Computed values

BaTiO3 perovskite containing 1 titanium vacancy and 2 oxygen vacancies per 8 formula units, lowest arrangement found, stress-free, space group Cm, pseudocubic axes a ≤ b ≤ c by LDA (remark: not checked against measurements; the cell is polar, so this may be a frozen ferroelectric's response; includes local shifts around the defects) => polarization estimated from nominal ionic charges 10.4 μC cm⁻²
MoHO2Br adsorbate on Mo(110) by rev-vdW-DF2 (remark: some starts fell apart, so it may be short-lived) => maximum Mo-O bond length within the adsorbate 2.23 Å
gas-phase dissociation AsH2(SMe)⁻ → AsH(SMe) + H⁻ by ωB97M-V//ωB97X-D3(BJ) (remark: not checked against measurements) => 0 K dissociation energy 2.14 eV
reaction Ru(CH3C(O)CC(CH3)O)(acac)(CO)2* → Ru(acac)(CO)2* + CH3C(O)CC(CH3)O* on Ru/Si-terminated CsCl-type RuSi(110), acac: acetylacetonate by harmonic transition-state theory on rev-vdW-DF2 (remark: this method missed its lab check on barriers) => log10 of the forward rate constant in s⁻¹ at 200 °C 11.6, log10 of the forward rate constant in s⁻¹ at 300 °C 11.7, log10 of the forward rate constant in s⁻¹ at 400 °C 11.9, log10 of the reverse rate constant in s⁻¹ at 300 °C, per site at unit coverages 3.7
wet-etch step in which the Ge-O bond of the SiGe oxide model Ge(OH)3-OSiH3 is acid-hydrolyzed with aqueous H3O⁺, 3 further explicit waters, etchant at 1 mol/L, associative path by r2SCAN-D4/SMD//B3LYP-D4 (remark: this method missed its lab check; the change with temperature is unreliable; probably too high, as the hydronium must stay beside the bond) => log10(k_Eyring/s⁻¹) per bond at 80 °C with 1 mol/L etchant 3.1, log10(k_Eyring/s⁻¹) per bond at 160 °C with 1 mol/L etchant 3.0
zincblende AlP, fluorine substitutional on phosphorus, charge +2, F relaxed off the site, no free-carrier scattering, 1e20 defects/cm³ by r2SCAN + T-matrix and Boltzmann transport (remark: this method missed its lab check on dopants that give free carriers) => mean inverse phonon lifetime at 1 THz from the defect mass difference alone 0.0064 ns⁻¹, mean inverse phonon lifetime at 1.5 THz from the defect mass difference alone 0.034 ns⁻¹, mean inverse phonon lifetime at 2 THz from the defect mass difference alone 0.12 ns⁻¹, mean inverse phonon lifetime at 3 THz from the defect mass difference alone 0.81 ns⁻¹, mean inverse phonon lifetime at 4 THz from the defect mass difference alone 4.0 ns⁻¹, mean inverse phonon lifetime at 6 THz from the defect mass difference alone 9.1 ns⁻¹
the gas-phase dissociative electron attachment e⁻ + HfCl(OMe) → Hf(OMe) + Cl⁻ by CCSD(T)//ωB97X-D3(BJ) (remark: not checked against measurements; the spin-orbit correction may lower a closed shell slightly too much) => thermochemical onset at 0 K 1.71 eV
interstitial H at the (011) twin boundary in MnP-type NiSi, 3.01 solute atoms per nm² by r²SCAN => d_min(H-Ni) 1.65 Å, d_min(H-Si) 1.83 Å, Bader partial charge on the H solute -0.33 e, solute-induced expansion normal to the boundary (relative to the clean boundary) 0.10 Å
the aqueous reaction HF + InCl2(SbH2)(H2O) → InFCl2(H2O) + SbH3, undissociated molecules at 1 mol/L in pure water, no explicit solvent by ωB97M-V/SMD//B3LYP-D4 (remark: checked against only a few measurements; the continuum hydrates HF too weakly) => Gibbs free energy of reaction at 25 °C 29.6 kJ/mol, electronic energy of reaction 43.3 kJ/mol
t-Hf0.5Zr0.5O2 (space group P42/nmc) co-doped with 6.25% La and 3.12% Ge on cation sites plus 1.56% compensating V_O per O site, stress-free, one quasi-random Zr15Hf14La2GeO63 cell by GGA-PBEsol (remark: the same calculation in r2SCAN+rVV10 missed its lab check) => ΔE relative to the polar Pca2_1 phase -15.5 meV per formula unit
interstitial H in non-crystalline In-Zn oxide of metal ratio In:Zn = 5:1, 174-atom sample no. 5 by r²SCAN (remark: a learned potential made the glass; not checked against measurements; the RPA puts such levels lower in energy; the trap may ionise in a larger cell) => defect level +1/-1 below EC (positive = below the CBM), with each charge state at its minimum-energy site -0.93 eV
β-Ga2O3, copper substitutional on gallium, charge -1, spin 1/2, on the Ga site with 6 O at a mean 2.00 Å, about C1 symmetry, nucleus: O with 3 Ga at 1.83 to 2.01 Å and 1 Cu at 2.25 Å, 2.25 Å from the atom with the most spin by r2SCAN on HSE06 geometries => CQ(¹⁷O) 3.52 MHz, atomic spin population (Voronoi partitioning) 0.015 electrons
an extra La atom in amorphous sp²-bonded BN, charge +1, Fermi level at mid-gap, mean over cells' lowest sites by r²SCAN (remark: not checked against measurements; the glass is a bond-switching model; the glass settled further in some cells) => E_sol vs. bulk La -3.19 eV, solution energy (atomic La reference) -7.12 eV
amorphous indium zinc oxide with an atomic In:Zn ratio of 2:1, In atom (bonded to 5 O; to 6 O without the defect; 3.78 Å from the defect) at an O vacancy holding one H (charge -1; as H on metal; the missing O was bonded to 3 In; nearest metals In at 2.0 Å, In at 2.0 Å, In at 2.2 Å, In at 3.3 Å and In at 3.8 Å) by r²SCAN (remark: not checked against measurements; a learned potential made the glass; the structure isn't a minimum in HSE06; it may ionize in a larger cell; metals trap two of the electrons, and in HSE06 such forms are almost never as stable as charge +1; includes a lasting rearrangement of the glass; without the cell's charged background, about 0.2 eV higher per unit of positive charge; with the core hole its sign may differ) => initial-state chemical shift of the In 1s binding energy from its mean in the defect-free film 0.56 eV, change in the atom's initial-state In 1s binding energy on introducing the defect 0.46 eV
amorphous Al2O3 on amorphous InGaZn4O7, O atom (bonded to 1 Al at 1.71 Å and 2 Zn at 1.90 to 1.93 Å; 4.3 Å from the defect's centre; 0.1 Å into the amorphous Al2O3 from the interface) at an O vacancy with 2 N in place of 2 O beside it (charge 0; 1.3 Å into the amorphous Al2O3 from the interface) in a stack by HSE (remark: one small model of the interface; includes a wider rearrangement of the stack; atoms move off their sites) => O IAO charge (ground state) -1.18 e
ZnO, copper substitutional on zinc, charge 0, spin 1/2, about Cs symmetry, nucleus: Cu with 4 O at 1.89 to 2.01 Å, part of the defect and with the most spin by DD-PBE0 on HSE06 geometries (remark: transition-metal guests' couplings missed their lab check; its structure isn't quite that of the measured centre; the orbital term is left out, and may be large) => ⁶³Cu anisotropic hyperfine constant b (A∥ = a + 2b) 301 MHz
fluorine incorporated in place of oxygen in an amorphous In-Ga-O network (In-to-Ga ratio of 2 to 1), at an O site originally bonded to Ga at 1.87 Å, Ga at 1.89 Å, In at 2.41 Å, In at 2.47 Å, Fermi level at the conduction band minimum, against ½F2 and ½O2 by HSE (remark: a learned potential made the glass; not checked against measurements; one site in one model) => formation energy of the defect in the +1 charge state -0.29 eV, formation energy of the defect in the -1 charge state 0.65 eV
monoclinic (P21/c) HfO2 with uncompensated vacancies on 1.56% of the O sites, clamped to the polar phase's (001) plane at -2% biaxial strain, in its own lowest orientation, Hf32O63 cell by GGA-PBEsol (remark: not checked against measurements) => pseudocubic lattice parameter, shortest axis 4.916 Å, pseudocubic lattice parameter bpc, with apc ≤ bpc ≤ cpc 5.122 Å, longest edge of the pseudocubic cell 5.335 Å
LaPdCd2 (space group No. 63), r2SCAN structure, axes a < c < b by r2SCAN + spin-orbit coupling + Boltzmann transport with a constant mean free path (remark: the same calculation in r2SCAN missed its lab check; so anisotropic that a polycrystal's value can lie far from the mean) => single-band carrier concentration at 295 K from the absolute value of the mean RH 1.95 ×10²² cm⁻³, Hall mobility per nanometre of carrier mean free path (T = 295 K) 1.42 cm² V⁻¹ s⁻¹
solid Sn(C6H12NS2)2(C4H9)2 (C6H12NS2 has SMILES CCCCN(C)C(=S)[S-], C4H9 has SMILES [CH2-]CCC), molecular crystal, space group C2/c, 2 formula units per primitive cell by rev-vdW-DF2 (remark: this method missed its lab check on differences between like compounds; melting and decomposition are ignored; this method overstates metal-organics' vapor pressures, on average over tenfold; this functional's sublimation energies depend on the pseudopotentials) => log₁₀(P_sat/Pa) at 25 °C -12.8, log₁₀(P_sat/Pa) at 225 °C 0.6, log₁₀(P_sat/Pa) at 275 °C 2.4, log₁₀(P_sat/Pa) at 325 °C 3.9, sublimation temperature T_sub at a vapour pressure of 1 mmHg 539 K
substrate-free ZrO2 film 8 cation layers thick, cut parallel to the (011) plane of the non-polar Pbcn crystal, indexed on a 5.0 × 5.6 × 5.2 Å cell, with 3 H2O taken up on each face per 38 Å² cell by r2SCAN+rVV10 (remark: not checked against measurements; the Pbcn crystal isn't quite a minimum; sensitive to the arrangement of H) => interplanar spacing of cation planes 1 and 2, indexed from the surface with the higher vacuum energy level 1.872 Å, interplanar spacing of cation planes 2 and 3, indexed from the surface with the higher vacuum energy level 1.928 Å, interplanar spacing of cation planes 3 and 4, indexed from the surface with the higher vacuum energy level 1.921 Å, interplanar spacing of cation planes 4 and 5, indexed from the surface with the higher vacuum energy level 1.909 Å, interplanar spacing of cation planes 5 and 6, indexed from the surface with the higher vacuum energy level 1.914 Å, interplanar spacing of cation planes 6 and 7, indexed from the surface with the higher vacuum energy level 1.942 Å
monoclinic HfO2, carbon interstitial defect, charge -1, spin 1/2, about C1 symmetry, nucleus: Hf with 7 O at 2.05 to 2.24 Å, 4.79 Å from the atom with the most spin by HSE (remark: this charge is never the stable one) => atomic spin population (Voronoi partitioning) 0.004 electrons, d contribution to the site's PAW-sphere spin magnetisation 0.003 electrons
SnO2 (P42/mnm) with H on 2.08% of the O sites (1.1×10²¹ cm⁻³), periodic array of neutral dopants, at the undoped r2SCAN lattice, no spin-orbit coupling by r²SCAN (remark: the same calculation in HSE06 missed its lab check) => optical effective mass for E ∥ c (pure host, rigid bands, equal electron count) 0.356 m_e, Drude effective mass transverse to the c axis of the dopant-free host with the same number of electrons in rigid bands 0.435 m_e
SiO2 on fully strained Si0.75Ge0.25(001) (a∥ = a_Si), Si dangling bond (backed by two Si and one Ge, a model of the Pb1 centre) near the interface, 1.0 Å into the Si0.75Ge0.25 from interface 1, total charge 0, reaction: Si-H + H2O → Si-OH + H2 by RPBE + transition-state theory with a kT/h prefactor (remark: one path at one site in one model; the products have a lower arrangement; not checked against measurements) => log10(k_reverse [s⁻¹]) at 125 °C, incl. ZPE -3.4, log10(k_reverse [s⁻¹]) at 400 °C, incl. ZPE 3.5